Relaxed structures from a DFT study of Sn on Ga's site next to interstitial F in GaN (P63mc)

They can include metastable forms and reference structures, such as a clean host or a free molecule. Learned potentials proposed many of the starting structures, and made any amorphous part.

A periodic cell (FGa149N150Sn, charge +1, net moment 1 μB), relaxed in HSE06:
301
Lattice="15.9242 0 0 -7.9621 13.7908 0 0 0 15.534" pbc="T T T"
Ga 9.502 1.844 0.004
Ga 0.05 1.875 0.014
Sn 12.745 1.889 0.015
Ga -3.195 7.359 -0.001
Ga 0.013 7.356 0
Ga -1.594 10.113 0
Ga 4.778 10.112 0
Ga 7.963 10.111 -0.001
Ga 3.164 12.832 0.007
Ga 6.389 12.842 0.002
Ga -6.361 12.872 0.001
Ga -3.185 12.87 -0.001
Ga -0.01 12.866 0
F -1.647 3.255 0.89
N 6.368 1.841 1.949
N 1.578 4.591 1.94
N 4.777 4.599 1.949
N 7.965 4.598 1.949
N 11.168 4.587 1.939
N 6.369 7.356 1.949
N -4.782 10.116 1.948
N 1.596 10.114 1.949
N 0.047 1.816 1.989
N 3.193 1.838 1.952
N 9.545 1.835 1.955
N -3.193 7.374 1.951
N 0.009 7.376 1.951
N 3.181 7.352 1.951
N 9.558 7.351 1.951
N -1.593 10.116 1.953
N 4.777 10.114 1.951
N 7.961 10.112 1.951
N -6.364 12.862 1.953
N -3.185 12.872 1.951
N -0.002 12.871 1.953
N 3.175 12.859 1.955
N 6.369 12.876 1.953
N 12.682 1.803 2.081
N -1.584 4.685 2.518
Ga 1.622 0.898 2.609
Ga 4.781 0.919 2.589
Ga 7.947 0.917 2.593
Ga 11.089 0.877 2.647
Ga 14.363 0.907 2.633
Ga 3.188 3.677 2.584
Ga 6.368 3.678 2.586
Ga 9.551 3.677 2.59
Ga 1.59 6.432 2.592
Ga 4.777 6.437 2.586
Ga 7.96 6.437 2.586
Ga 11.149 6.437 2.595
Ga -3.195 9.215 2.591
Ga 0.008 9.214 2.592
Ga 3.186 9.192 2.588
Ga 6.369 9.193 2.588
Ga 9.554 9.194 2.588
Ga -4.774 11.949 2.589
Ga 1.582 11.943 2.594
Ga 4.776 11.949 2.594
Ga 7.968 11.947 2.591
Ga -1.596 11.955 2.59
Ga 0.054 3.643 2.681
Ga 12.694 3.672 2.719
Ga -1.59 6.573 2.653
N 4.779 0.917 4.54
N 7.957 0.917 4.543
N 3.189 3.677 4.538
N 6.369 3.676 4.536
N 9.552 3.676 4.542
N 1.592 6.432 4.545
N 4.778 6.436 4.537
N 7.96 6.436 4.537
N 11.147 6.431 4.546
N -3.188 9.197 4.542
N 0.001 9.197 4.543
N 3.184 9.194 4.539
N 6.369 9.193 4.539
N 9.554 9.194 4.539
N -4.775 11.949 4.541
N 1.588 11.948 4.544
N 7.962 11.95 4.542
N -1.594 11.951 4.541
N 4.775 11.951 4.544
N 1.603 0.907 4.559
N 11.128 0.903 4.58
N 14.335 0.916 4.572
N 0.029 3.657 4.623
N 12.708 3.66 4.643
N -1.593 6.469 4.603
Ga 0.015 1.818 5.215
Ga 3.192 1.838 5.18
Ga 6.366 1.839 5.178
Ga 9.54 1.838 5.192
Ga 12.728 1.813 5.218
Ga -1.587 4.597 5.193
Ga 1.613 4.6 5.206
Ga 4.781 4.598 5.172
Ga 7.955 4.599 5.173
Ga 11.123 4.602 5.218
Ga -3.201 7.369 5.202
Ga 0.017 7.368 5.202
Ga 3.189 7.356 5.174
Ga 6.368 7.356 5.175
Ga 9.549 7.357 5.174
Ga -4.78 10.115 5.179
Ga -1.594 10.114 5.18
Ga 1.593 10.112 5.181
Ga 4.777 10.109 5.177
Ga 7.961 10.11 5.177
Ga -6.365 12.861 5.184
Ga -3.185 12.87 5.178
Ga -0.004 12.869 5.18
Ga 3.178 12.853 5.196
Ga 6.37 12.859 5.188
N 3.189 1.838 7.129
N 6.368 1.839 7.129
N 9.547 1.837 7.138
N -1.592 4.598 7.148
N 4.78 4.599 7.124
N 7.956 4.599 7.124
N -3.191 7.361 7.145
N 0.005 7.36 7.145
N 3.189 7.358 7.125
N 6.369 7.356 7.127
N 9.549 7.358 7.125
N -4.779 10.113 7.13
N -1.593 10.113 7.131
N 1.592 10.112 7.132
N 4.777 10.111 7.129
N 7.961 10.112 7.128
N -6.368 12.864 7.133
N -3.185 12.87 7.13
N -0.002 12.87 7.132
N 3.182 12.863 7.142
N 6.369 12.862 7.136
N 0.003 1.828 7.158
N 12.735 1.827 7.161
N 1.603 4.602 7.15
N 11.135 4.602 7.16
Ga 1.605 0.91 7.766
Ga 4.779 0.917 7.766
Ga 7.954 0.916 7.768
Ga 11.135 0.91 7.772
Ga 14.333 0.906 7.772
Ga 0.006 3.677 7.763
Ga 3.197 3.674 7.764
Ga 6.368 3.678 7.762
Ga 9.537 3.675 7.766
Ga 12.736 3.676 7.767
Ga -1.593 6.441 7.765
Ga 1.601 6.444 7.768
Ga 4.779 6.436 7.762
Ga 7.958 6.437 7.762
Ga 11.137 6.448 7.768
Ga -3.187 9.201 7.77
Ga 0 9.2 7.77
Ga 3.186 9.194 7.765
Ga 6.369 9.193 7.764
Ga 9.552 9.195 7.764
Ga -4.775 11.95 7.768
Ga 1.586 11.947 7.77
Ga 4.776 11.945 7.77
Ga 7.965 11.946 7.768
Ga -1.595 11.952 7.766
N 1.606 0.911 9.713
N 4.779 0.917 9.718
N 7.955 0.916 9.719
N 11.134 0.912 9.723
N 14.332 0.908 9.719
N 0.008 3.678 9.719
N 3.198 3.672 9.71
N 6.368 3.677 9.715
N 9.536 3.673 9.71
N 12.733 3.677 9.729
N -1.593 6.443 9.721
N 1.598 6.447 9.713
N 4.778 6.437 9.715
N 7.959 6.437 9.715
N 11.139 6.451 9.712
N -3.186 9.2 9.72
N -0.001 9.199 9.721
N 3.185 9.196 9.718
N 6.369 9.195 9.718
N 9.553 9.198 9.717
N 1.587 11.949 9.721
N 4.776 11.949 9.721
N -4.775 11.95 9.72
N -1.594 11.952 9.719
N 7.965 11.95 9.719
Ga 0.011 1.825 10.318
Ga 9.542 1.839 10.346
Ga 12.735 1.822 10.325
Ga -1.586 4.603 10.327
Ga 1.616 4.607 10.319
Ga 11.119 4.611 10.309
Ga -3.192 7.363 10.341
Ga 0.007 7.362 10.341
Ga 3.18 12.861 10.349
Ga 6.371 12.859 10.349
Ga 3.191 1.837 10.352
Ga 6.366 1.84 10.352
Ga 4.781 4.599 10.351
Ga 7.952 4.601 10.351
Ga 3.191 7.36 10.353
Ga 6.368 7.357 10.351
Ga 9.545 7.363 10.351
Ga -4.78 10.115 10.354
Ga -1.594 10.116 10.355
Ga 1.593 10.112 10.355
Ga 4.777 10.111 10.355
Ga 7.961 10.112 10.353
Ga -6.366 12.867 10.354
Ga -3.185 12.871 10.354
Ga -0.005 12.87 10.354
N 11.098 4.624 12.249
N 0.015 1.816 12.265
N 3.188 1.841 12.305
N 6.366 1.841 12.306
N 9.543 1.842 12.302
N 12.734 1.815 12.29
N -1.585 4.6 12.303
N 1.632 4.616 12.26
N 4.784 4.602 12.303
N 7.952 4.602 12.305
N -3.194 7.363 12.298
N 0.009 7.362 12.297
N 3.19 7.362 12.305
N 6.368 7.36 12.305
N 9.545 7.364 12.303
N -4.779 10.114 12.308
N -1.593 10.113 12.309
N 1.592 10.111 12.308
N 4.777 10.115 12.309
N 7.96 10.114 12.306
N -6.367 12.868 12.308
N -3.185 12.871 12.307
N -0.003 12.871 12.308
N 3.18 12.86 12.305
N 6.371 12.862 12.304
Ga 0.068 3.658 12.822
Ga 12.678 3.683 12.774
Ga 1.604 0.913 12.94
Ga 4.777 0.918 12.941
Ga 7.951 0.917 12.938
Ga 11.122 0.904 12.9
Ga 14.353 0.909 12.892
Ga 3.199 3.68 12.935
Ga 6.367 3.679 12.941
Ga 9.537 3.683 12.93
Ga 1.602 6.44 12.931
Ga 4.779 6.439 12.94
Ga 7.956 6.441 12.94
Ga 11.133 6.448 12.925
Ga -1.592 6.473 12.886
Ga -3.188 9.202 12.942
Ga 0.001 9.2 12.941
Ga 3.187 9.196 12.943
Ga 6.369 9.196 12.942
Ga 9.551 9.199 12.941
Ga 1.584 11.946 12.94
Ga 4.777 11.95 12.941
Ga 7.968 11.948 12.94
Ga -4.775 11.952 12.943
Ga -1.596 11.952 12.943
N 0.102 3.674 14.747
N 12.627 3.762 14.699
N 1.606 0.917 14.895
N 4.777 0.916 14.894
N 7.944 0.913 14.893
N 11.08 0.886 14.873
N 14.398 0.895 14.865
N 3.2 3.679 14.891
N 6.368 3.677 14.895
N 9.54 3.679 14.892
N -1.591 6.441 14.884
N 1.597 6.444 14.888
N 4.778 6.439 14.894
N 7.959 6.44 14.894
N 11.134 6.462 14.884
N -3.183 9.19 14.895
N -0.006 9.187 14.895
N 3.185 9.198 14.897
N 6.369 9.198 14.896
N 9.553 9.201 14.895
N -1.596 11.948 14.896
N 1.579 11.942 14.894
N 7.972 11.948 14.895
N -4.774 11.95 14.895
N 4.777 11.961 14.9
Ga -1.564 4.564 15.055
Ga 3.195 1.84 15.532
Ga 6.358 1.84 15.531
Ga 1.615 4.607 15.511
Ga 4.782 4.602 15.531
Ga 7.948 4.604 15.531
Ga 11.101 4.646 15.511
Ga 3.19 7.36 15.531
Ga 6.367 7.36 15.531
Ga 9.542 7.371 15.532
Ga -4.778 10.115 15.53
Ga 1.587 10.104 15.531

A periodic cell (FGa149N150Sn), relaxed in HSE06:
301
Lattice="15.9242 0 0 -7.9621 13.7908 0 0 0 15.534" pbc="T T T"
Ga 0 1.84 0.003
Ga 3.185 1.837 0.003
Ga 12.739 1.839 0.003
Ga -1.592 4.596 0.003
Ga 1.59 4.596 0.004
Ga 4.772 4.585 0.018
Ga 7.964 4.594 0.005
Ga 11.153 4.589 0.011
Ga -3.174 7.357 0.01
Ga -0.002 7.356 0.003
Ga 3.171 7.357 0.018
Ga 6.365 7.353 0
Ga 9.567 7.355 -0.001
Ga 4.775 10.117 0.005
Ga 7.968 10.125 -0.001
Ga -6.363 12.881 0.01
Ga 6.365 12.881 0.011
N 6.37 1.836 1.949
N 9.554 1.837 1.95
N -1.591 10.115 1.949
N 1.59 10.115 1.949
N -3.183 12.873 1.949
N 3.182 12.872 1.95
N -0.001 1.839 1.956
N 3.185 1.838 1.955
N 12.739 1.839 1.955
N -1.593 4.597 1.956
N 1.591 4.596 1.956
N 4.775 4.591 1.965
N 7.962 4.594 1.956
N 11.149 4.591 1.96
N -3.179 7.357 1.959
N -0.001 7.356 1.955
N 3.178 7.356 1.965
N 6.367 7.354 1.955
N 9.557 7.354 1.955
N -4.773 10.116 1.951
N 4.774 10.115 1.956
N 7.962 10.116 1.955
N -6.366 12.876 1.959
N 0 12.872 1.95
N 6.366 12.876 1.96
Ga 1.592 0.921 2.592
Ga 4.778 0.918 2.587
Ga 7.962 0.918 2.586
Ga 11.146 0.919 2.587
Ga 14.331 0.922 2.593
Ga -0.002 3.677 2.591
Ga 3.18 3.674 2.592
Ga 6.37 3.672 2.586
Ga 9.557 3.673 2.586
Ga 12.741 3.676 2.593
Ga -1.592 6.435 2.592
Ga 1.587 6.434 2.592
Ga 4.775 6.435 2.588
Ga 7.963 6.436 2.584
Ga 11.151 6.434 2.584
Ga -3.182 9.196 2.586
Ga -0.001 9.195 2.587
Ga 3.18 9.197 2.586
Ga 6.37 9.195 2.584
Ga 9.557 9.196 2.58
Ga -4.774 11.954 2.586
Ga -1.592 11.953 2.586
Ga 1.591 11.953 2.586
Ga 4.775 11.957 2.587
Ga 7.962 11.957 2.584
N 1.59 0.921 4.543
N 4.776 0.919 4.54
N 7.962 0.918 4.538
N 11.147 0.92 4.539
N 14.331 0.921 4.544
N -0.002 3.677 4.543
N 3.179 3.674 4.543
N 6.366 3.671 4.535
N 9.559 3.672 4.536
N 12.74 3.676 4.544
N -1.593 6.434 4.543
N 1.586 6.433 4.543
N 4.773 6.433 4.544
N 7.961 6.433 4.54
N 11.151 6.433 4.535
N -3.18 9.193 4.536
N -0.001 9.194 4.54
N 3.177 9.195 4.535
N 6.366 9.195 4.54
N 9.559 9.197 4.531
N -4.776 11.957 4.536
N -1.592 11.952 4.538
N 1.591 11.953 4.538
N 4.775 11.959 4.536
N 7.961 11.957 4.535
Ga -0.001 1.839 5.179
Ga 3.183 1.835 5.177
Ga 6.369 1.834 5.175
Ga 9.554 1.836 5.174
Ga 12.738 1.838 5.179
Ga -1.594 4.596 5.179
Ga 1.588 4.595 5.178
Ga 4.774 4.588 5.165
Ga 7.963 4.585 5.157
Ga 11.147 4.597 5.174
Ga -3.185 7.356 5.174
Ga -0.005 7.356 5.177
Ga 3.175 7.358 5.165
Ga 6.368 7.354 5.167
Ga 9.561 7.358 5.159
Ga -4.77 10.118 5.164
Ga -1.593 10.114 5.175
Ga 1.588 10.116 5.175
Ga 4.767 10.12 5.157
Ga 7.967 10.118 5.159
Ga -6.369 12.871 5.174
Ga -3.184 12.871 5.175
Ga -0.001 12.871 5.175
Ga 3.182 12.873 5.174
Ga 6.369 12.872 5.174
N -0.002 1.838 7.131
N 3.183 1.834 7.129
N 6.368 1.834 7.128
N 9.554 1.833 7.126
N 12.738 1.838 7.131
N -1.594 4.597 7.131
N 1.588 4.595 7.131
N 4.772 4.583 7.119
N 7.962 4.57 7.101
N 11.146 4.596 7.127
N -3.185 7.357 7.126
N -0.006 7.356 7.129
N 3.169 7.358 7.119
N 6.363 7.352 7.136
N 9.563 7.357 7.107
N -4.76 10.124 7.106
N -1.59 10.115 7.127
N 1.587 10.115 7.128
N 4.754 10.127 7.102
N 7.968 10.12 7.107
N -6.369 12.871 7.126
N -3.182 12.873 7.127
N -0.001 12.871 7.128
N 3.179 12.875 7.126
N 6.369 12.872 7.127
Ga 4.75 6.42 7.712
Ga 7.983 6.408 7.701
Ga 6.356 9.227 7.701
Ga 9.573 9.205 7.74
Ga 1.589 0.916 7.765
Ga 4.776 0.917 7.765
Ga 7.962 0.917 7.764
Ga 11.146 0.919 7.764
Ga 14.33 0.919 7.767
Ga -0.005 3.675 7.767
Ga 3.176 3.668 7.761
Ga 6.369 3.67 7.758
Ga 9.559 3.669 7.758
Ga 12.738 3.677 7.767
Ga -1.598 6.435 7.765
Ga 1.58 6.433 7.761
Ga 11.148 6.437 7.764
Ga -3.183 9.196 7.762
Ga -0.003 9.195 7.765
Ga 3.178 9.197 7.758
Ga -4.775 11.954 7.762
Ga -1.593 11.952 7.764
Ga 1.59 11.954 7.764
Ga 4.772 11.961 7.758
Ga 7.964 11.953 7.764
N 8.02 6.328 9.633
N 6.305 9.299 9.633
N 1.587 0.92 9.717
N 4.776 0.921 9.718
N 7.962 0.918 9.718
N 11.148 0.92 9.717
N 14.33 0.923 9.718
N -0.006 3.674 9.72
N 3.165 3.66 9.715
N 6.359 3.666 9.716
N 9.573 3.654 9.713
N 12.741 3.675 9.718
N -1.595 6.432 9.717
N 1.567 6.427 9.715
N 4.677 6.378 9.68
N 11.164 6.428 9.714
N -3.165 9.193 9.715
N 0 9.193 9.718
N 3.169 9.191 9.716
N 9.626 9.236 9.657
N -4.768 11.97 9.715
N -1.59 11.954 9.718
N 1.591 11.953 9.718
N 4.765 11.98 9.713
N 7.963 11.971 9.714
Ga 7.98 4.54 10.345
Sn 6.36 7.35 10.34
Ga -4.751 10.129 10.341
Ga 4.737 10.158 10.345
Ga -0.003 1.837 10.357
Ga 3.177 1.825 10.355
Ga 6.368 1.828 10.356
Ga 9.56 1.827 10.356
Ga 12.74 1.839 10.354
Ga 4.75 4.544 10.362
Ga -1.596 4.596 10.357
Ga 1.58 4.59 10.357
Ga 11.153 4.596 10.359
Ga -3.18 7.356 10.359
Ga -0.016 7.355 10.355
Ga 3.125 7.358 10.362
Ga 9.591 7.375 10.372
Ga -1.587 10.115 10.356
Ga 1.582 10.117 10.356
Ga 7.997 10.135 10.371
Ga -6.367 12.876 10.359
Ga -3.181 12.875 10.356
Ga -0.001 12.871 10.355
Ga 3.177 12.883 10.357
Ga 6.371 12.878 10.359
F 7.98 8.285 11.141
N 0 1.842 12.311
N 3.187 1.838 12.307
N 6.37 1.84 12.309
N 9.554 1.838 12.309
N 12.738 1.838 12.307
N -1.59 4.596 12.311
N 1.59 4.596 12.311
N 4.763 4.582 12.311
N 7.963 4.597 12.302
N 11.161 4.581 12.313
N -3.16 7.353 12.312
N 0 7.358 12.307
N 3.164 7.351 12.311
N -4.771 10.117 12.302
N -1.589 10.115 12.309
N 1.594 10.114 12.309
N 4.777 10.114 12.302
N -6.36 12.894 12.312
N -3.182 12.874 12.309
N 0.001 12.872 12.307
N 3.183 12.872 12.309
N 6.363 12.892 12.313
N 6.28 7.304 12.433
N 9.653 7.305 12.381
N 7.968 10.224 12.38
Ga 1.596 0.929 12.948
Ga 4.778 0.919 12.945
Ga 7.963 0.919 12.944
Ga 11.148 0.92 12.946
Ga 14.328 0.93 12.947
Ga -0.002 3.677 12.948
Ga 6.37 3.68 12.947
Ga 9.561 3.678 12.945
Ga 12.746 3.669 12.947
Ga -1.583 6.434 12.948
Ga -3.185 9.193 12.942
Ga 0 9.195 12.945
Ga 3.186 9.194 12.947
Ga 9.555 9.195 12.948
Ga -4.779 11.953 12.942
Ga -1.592 11.953 12.943
Ga 1.592 11.953 12.944
Ga 4.781 11.958 12.945
Ga 3.174 3.666 12.951
Ga 1.576 6.433 12.951
Ga 4.71 6.397 13.007
Ga 7.997 6.434 12.969
Ga 11.202 6.409 12.983
Ga 6.385 9.225 12.969
Ga 7.966 12.013 12.983
N 1.593 0.926 14.901
N 4.777 0.921 14.897
N 7.962 0.919 14.896
N 11.148 0.92 14.898
N 14.331 0.925 14.901
N 0 3.678 14.9
N 3.181 3.675 14.902
N 6.368 3.679 14.9
N 9.556 3.678 14.899
N 12.743 3.674 14.901
N -1.587 6.434 14.901
N 1.588 6.434 14.902
N 4.755 6.423 14.942
N 7.965 6.434 14.916
N 11.169 6.424 14.932
N -3.182 9.193 14.898
N 0.001 9.193 14.897
N 3.185 9.192 14.9
N 6.369 9.198 14.916
N 9.557 9.196 14.909
N -4.777 11.955 14.898
N -1.591 11.953 14.896
N 1.592 11.953 14.896
N 4.778 11.954 14.899
N 7.963 11.977 14.932
Ga 6.37 1.837 15.531
Ga 9.554 1.838 15.532
Ga -4.774 10.115 15.532
Ga -1.592 10.115 15.531
Ga 1.591 10.115 15.531
Ga -3.184 12.872 15.531
Ga 0 12.872 15.532
Ga 3.184 12.872 15.532

A periodic cell (FGa149N150Sn, charge +1, net moment 1 μB), relaxed in DD-r2SCAN (18.4% exact exchange):
301
Lattice="15.8551 0 0 -7.9275 13.7309 0 0 0 15.4707" pbc="T T T"
Ga 3.181 1.831 -0.001
Ga 9.46 1.835 0.005
Ga 0.05 1.867 0.016
Sn 12.689 1.881 0.017
Ga -3.182 7.327 0.001
Ga 0.013 7.324 0.002
Ga 3.176 7.328 -0.001
Ga 9.5 7.339 -0.001
Ga -1.588 10.068 0.001
Ga 4.757 10.067 0.001
Ga 7.929 10.067 0
Ga -6.334 12.815 0.002
Ga -3.172 12.814 0
Ga -0.01 12.81 0.001
Ga 3.149 12.776 0.008
Ga 6.362 12.785 0.003
F -1.64 3.225 0.88
N 3.179 1.83 1.945
N 6.34 1.832 1.941
N 9.504 1.827 1.948
N 1.572 4.57 1.933
N 4.757 4.579 1.942
N 7.931 4.577 1.942
N 11.12 4.566 1.931
N -3.18 7.342 1.943
N 0.009 7.344 1.943
N 3.167 7.32 1.943
N 6.342 7.323 1.941
N 9.517 7.319 1.944
N -4.762 10.071 1.941
N -1.586 10.071 1.946
N 1.589 10.07 1.941
N 4.756 10.07 1.944
N 7.926 10.067 1.944
N -6.337 12.805 1.946
N -3.171 12.815 1.944
N -0.002 12.815 1.945
N 3.161 12.803 1.948
N 6.342 12.82 1.946
N 0.047 1.806 1.982
N 12.626 1.793 2.077
N -1.577 4.664 2.494
Ga 1.616 0.893 2.6
Ga 4.76 0.914 2.58
Ga 7.912 0.913 2.583
Ga 11.039 0.871 2.64
Ga 14.301 0.902 2.625
Ga 3.175 3.66 2.575
Ga 6.341 3.662 2.577
Ga 9.51 3.66 2.58
Ga 1.583 6.403 2.582
Ga 4.756 6.408 2.576
Ga 7.926 6.409 2.577
Ga 11.101 6.408 2.585
Ga -1.584 6.545 2.642
Ga -3.181 9.175 2.581
Ga 0.008 9.174 2.583
Ga 3.172 9.151 2.579
Ga 6.341 9.152 2.578
Ga 9.512 9.153 2.579
Ga -4.754 11.897 2.58
Ga -1.589 11.902 2.581
Ga 1.575 11.89 2.585
Ga 4.755 11.897 2.585
Ga 7.933 11.895 2.582
Ga 0.053 3.626 2.669
Ga 12.64 3.654 2.707
N 1.596 0.903 4.541
N 4.759 0.912 4.522
N 7.923 0.913 4.525
N 3.174 3.661 4.52
N 6.342 3.659 4.518
N 9.51 3.66 4.524
N 1.584 6.404 4.527
N 4.757 6.408 4.519
N 7.926 6.407 4.519
N 11.098 6.402 4.528
N -3.174 9.156 4.524
N 0.001 9.156 4.525
N 3.17 9.153 4.521
N 6.341 9.153 4.521
N 9.513 9.153 4.521
N -4.754 11.896 4.523
N -1.587 11.898 4.524
N 1.581 11.895 4.526
N 4.754 11.899 4.527
N 7.928 11.897 4.524
N 11.079 0.898 4.564
N 14.272 0.911 4.555
N 0.028 3.642 4.603
N 12.655 3.644 4.624
N -1.586 6.439 4.582
Ga 0.015 1.81 5.195
Ga 3.178 1.829 5.16
Ga 6.339 1.83 5.158
Ga 9.498 1.83 5.173
Ga 12.673 1.805 5.197
Ga -1.581 4.577 5.176
Ga 1.605 4.579 5.185
Ga 4.76 4.577 5.152
Ga 7.921 4.578 5.153
Ga 11.075 4.582 5.198
Ga -3.187 7.336 5.181
Ga 0.016 7.335 5.181
Ga 3.175 7.323 5.154
Ga 6.341 7.323 5.155
Ga 9.507 7.324 5.154
Ga -4.759 10.07 5.16
Ga -1.587 10.07 5.16
Ga 1.586 10.067 5.161
Ga 4.756 10.065 5.157
Ga 7.926 10.066 5.157
Ga -6.337 12.805 5.164
Ga -3.171 12.814 5.158
Ga -0.004 12.813 5.161
Ga 3.164 12.797 5.177
Ga 6.343 12.802 5.168
N 0.003 1.82 7.129
N 3.175 1.829 7.1
N 6.34 1.83 7.101
N 9.506 1.829 7.11
N 12.68 1.819 7.132
N -1.585 4.578 7.121
N 1.596 4.581 7.121
N 4.759 4.578 7.095
N 7.922 4.579 7.095
N 11.087 4.581 7.131
N -3.177 7.328 7.116
N 0.005 7.327 7.116
N 3.175 7.325 7.097
N 6.341 7.324 7.098
N 9.507 7.326 7.096
N -4.758 10.068 7.102
N -1.586 10.069 7.103
N 1.585 10.067 7.103
N 4.756 10.067 7.1
N 7.926 10.067 7.1
N -6.341 12.808 7.104
N -3.172 12.814 7.102
N -0.002 12.813 7.103
N 3.168 12.806 7.114
N 6.341 12.806 7.108
Ga 1.598 0.906 7.735
Ga 4.758 0.913 7.735
Ga 7.92 0.911 7.738
Ga 11.086 0.906 7.741
Ga 14.27 0.901 7.741
Ga 0.006 3.66 7.734
Ga 3.183 3.657 7.733
Ga 6.34 3.661 7.732
Ga 9.496 3.659 7.736
Ga 12.681 3.659 7.737
Ga -1.586 6.413 7.735
Ga 1.594 6.415 7.737
Ga 4.758 6.408 7.731
Ga 7.924 6.408 7.731
Ga 11.089 6.419 7.737
Ga -3.173 9.161 7.739
Ga -0.001 9.16 7.74
Ga 3.172 9.153 7.735
Ga 6.341 9.152 7.734
Ga 9.511 9.155 7.733
Ga -4.755 11.897 7.737
Ga -1.588 11.899 7.736
Ga 1.579 11.895 7.74
Ga 4.756 11.892 7.739
Ga 7.93 11.894 7.737
N 1.599 0.907 9.674
N 4.758 0.912 9.679
N 7.921 0.911 9.681
N 11.086 0.908 9.684
N 14.269 0.904 9.681
N 0.008 3.661 9.681
N 3.184 3.656 9.671
N 6.34 3.66 9.676
N 9.494 3.657 9.671
N 12.678 3.661 9.69
N -1.586 6.415 9.682
N 1.591 6.419 9.674
N 4.757 6.408 9.676
N 7.925 6.409 9.676
N 11.091 6.423 9.673
N -3.172 9.159 9.682
N -0.002 9.159 9.682
N 3.171 9.156 9.679
N 6.341 9.154 9.678
N 9.511 9.157 9.678
N -4.755 11.898 9.681
N -1.587 11.899 9.68
N 1.58 11.896 9.683
N 4.755 11.896 9.682
N 7.93 11.898 9.68
Ga 0.011 1.816 10.278
Ga 3.177 1.829 10.311
Ga 6.338 1.831 10.311
Ga 9.5 1.831 10.305
Ga 12.68 1.813 10.285
Ga -1.579 4.583 10.287
Ga 1.608 4.586 10.278
Ga 4.761 4.579 10.31
Ga 7.917 4.58 10.31
Ga 11.07 4.591 10.268
Ga -3.178 7.331 10.3
Ga 0.007 7.33 10.301
Ga 3.177 7.327 10.312
Ga 6.34 7.325 10.31
Ga 9.503 7.33 10.31
Ga -4.759 10.071 10.313
Ga -1.587 10.072 10.314
Ga 1.586 10.067 10.314
Ga 4.756 10.066 10.314
Ga 7.926 10.068 10.312
Ga -6.338 12.811 10.313
Ga -3.171 12.814 10.313
Ga -0.005 12.813 10.313
Ga 3.166 12.804 10.308
Ga 6.343 12.802 10.308
N 0.015 1.808 12.216
N 12.678 1.807 12.242
N 1.625 4.596 12.211
N 11.049 4.604 12.199
N -3.18 7.33 12.249
N 0.009 7.33 12.249
N 3.173 1.832 12.255
N 6.338 1.833 12.256
N 9.502 1.834 12.253
N -1.578 4.58 12.253
N 4.763 4.582 12.254
N 7.917 4.582 12.255
N 3.176 7.329 12.256
N 6.34 7.327 12.255
N 9.503 7.332 12.254
N -4.759 10.07 12.258
N -1.587 10.069 12.259
N 1.585 10.067 12.259
N 4.756 10.071 12.26
N 7.925 10.07 12.256
N -6.34 12.812 12.258
N -3.171 12.815 12.258
N -0.003 12.814 12.259
N 3.166 12.803 12.255
N 6.343 12.805 12.254
Ga 12.623 3.668 12.723
Ga 11.073 0.899 12.849
Ga 14.292 0.905 12.841
Ga 0.068 3.642 12.772
Ga -1.585 6.443 12.836
Ga 1.597 0.909 12.889
Ga 4.756 0.914 12.889
Ga 7.916 0.913 12.887
Ga 3.185 3.663 12.884
Ga 6.339 3.662 12.89
Ga 9.495 3.666 12.879
Ga 1.595 6.412 12.879
Ga 4.759 6.41 12.889
Ga 7.921 6.412 12.888
Ga 11.084 6.42 12.873
Ga -3.175 9.162 12.89
Ga 0 9.159 12.89
Ga 3.173 9.156 12.891
Ga 6.342 9.155 12.89
Ga 9.509 9.159 12.89
Ga -4.755 11.899 12.891
Ga -1.589 11.9 12.892
Ga 1.577 11.893 12.888
Ga 4.756 11.897 12.89
Ga 7.933 11.895 12.889
N 12.572 3.749 14.639
N 0.103 3.659 14.689
N 1.599 0.913 14.835
N 4.756 0.911 14.834
N 7.909 0.909 14.833
N 11.03 0.88 14.813
N 14.337 0.889 14.804
N 3.187 3.662 14.831
N 6.341 3.661 14.835
N 9.498 3.662 14.832
N -1.584 6.412 14.827
N 1.591 6.416 14.828
N 4.757 6.411 14.834
N 7.924 6.412 14.834
N 11.085 6.435 14.824
N -3.17 9.149 14.835
N -0.006 9.147 14.835
N 3.171 9.158 14.837
N 6.341 9.158 14.835
N 9.511 9.16 14.835
N -4.754 11.898 14.835
N -1.589 11.895 14.836
N 1.571 11.889 14.834
N 4.756 11.908 14.84
N 7.938 11.895 14.835
Ga -1.558 4.543 15.002
Ga 1.608 4.587 15.449
Ga 11.052 4.626 15.449
Ga 6.33 1.831 15.469
Ga 4.762 4.581 15.468
Ga 7.913 4.584 15.469
Ga 6.339 7.327 15.469
Ga -4.757 10.07 15.468
Ga 1.58 10.06 15.469
